First-principles data

We ran r2SCAN on Y6Bi17NiO36 in P1 (remark: the magnetic order is undecided) and found that its net spin moment is 0.05 μ_B/atom. We ran HSE06 on LiGaSi2O6 clinopyroxene in C2/c and found that its net spin moment is 0.00 μ_B/atom. We ran r2SCAN on Ni5Si3 in P63/mcm and found that its net spin moment is 0.00 μ_B/atom. We ran r2SCAN on Rh3Ga in I4/mmm and found that its net spin moment is 0.00 μ_B/atom. We ran r2SCAN on BaAl4 in I4/mmm and found that its net spin moment is 0.00 μ_B/atom. We ran r2SCAN+rVV10 on Ag2SiTe2Se in Imm2 and found that its net spin moment is 0.00 μ_B/atom. When Si2Se in Cmcm is calculated with r2SCAN+D4, the net spin moment is 0.00 μ_B/atom. When Ta2Se in P4/nmm is calculated with r2SCAN+rVV10, the net spin moment is 0.00 μ_B/atom. When TaNb3Ni2 in Fmm2 is calculated with r2SCAN, the net spin moment is 0.00 μ_B/atom. We ran r2SCAN+rVV10 on Sn2Te5 in C2/m and found that its net spin moment is 0.00 μ_B/atom. We ran r2SCAN+rVV10 on anti-CdCl2-type Cs2O in R-3m and found that its net spin moment is 0.00 μ_B/atom. We ran r2SCAN on Fe3Rh4Ge in Im-3m and found that its net spin moment is 0.00 μ_B/atom. When Cs2CeO3 in Cmc21 is calculated with r2SCAN, the net spin moment is 0.00 μ_B/atom. We ran r2SCAN on Sr4SnO6 in Cmce and found that its net spin moment is 0.00 μ_B/atom. When ThZr2Co9 in R-3m is calculated with r2SCAN, the net spin moment is 0.86 μ_B/atom. When Ge7MoTe16 in I-4 is calculated with r2SCAN+rVV10, the net spin moment is 0.00 μ_B/atom. We ran HSEsol on Sr7Al12WO24Se2 in Cm (remark: the magnetic order is undecided) and found that its net spin moment is 0.09 μ_B/atom. When Sr5Mo2N7 in P-1 is calculated with r2SCAN, the net spin moment is 0.00 μ_B/atom. We ran r2SCAN+rVV10 on Hg8Zn3NiTe12 in P1 and found that its net spin moment is 0.00 μ_B/atom. When Ti7RuS24 in Cm is calculated with r2SCAN+rVV10, the net spin moment is 0.00 μ_B/atom. When Ba3Rh4Sn4 in I-43m is calculated with r2SCAN, the net spin moment is 0.00 μ_B/atom. We ran r2SCAN+U on HfV2O6 in Pbcn and found that its net spin moment is 0.22 μ_B/atom. When ThIrSn in P-62m is calculated with r2SCAN, the net spin moment is 0.00 μ_B/atom. When SrSCl in Immm is calculated with r2SCAN+rVV10, the net spin moment is 0.00 μ_B/atom.